| Compound | Space group | System | Theory | Remark | Result |
|---|---|---|---|---|---|
| Cd₅HgSeTe₅ | P3m1 | neutral Cd vacancy (V_Cd) (site 5 of 5), relative to the pure elements, supercell of 36 atoms | MACE-MPA-0 (machine-learned potential) | - | ΔE_f 1.89 eV |
| barium gallium aluminum telluride (BaGaAlTe₄) | P4/nbm | (100) surface plane, thickness t = 16.8 Å | rev-vdW-DF2 | doubtful: it includes the strain energy of another functional's geometry | surface formation energy 0.33 J m-2 |
| barium yttrium sulfide (Ba₂YS₃) | - | (010) slab, slab thickness of about 13 Å, surface indexed in the ordered cell | PBEsol | - | density of electronic states g(E) within roughly 0.2 eV on either side of the Fermi level 0.400 states/eV per atom |
| rubidium iodide (RbI₃) | Pnma | Na atom occupying a Rb lattice site (Na_Rb), 1/8 substitution | r2SCAN | - | ΔE_sub 0.96 eV |
| scandium hafnium nitride (ScHfN₂) | R3̄m | (112̄0) surface plane, thickness t = 6.3 Å | PBEsol | - | calculated E_g 0.00 eV |
| Ag-Sn compound AgSn | I4/m | (100) surface plane, thickness t = 10.6 Å | HSE06 | - | density of electronic states g(E) within roughly 0.2 eV on either side of the Fermi level 0.390 states/eV per atom |
| ScAsSe | Pnma | - | HSE06 | - | ΔH_f -1.38 eV per atom |
| ZrV2O7 | Pa-3 | In substituting for Zr, 1 in 4 | HSE06 | - | ΔE_sub 9.11 eV |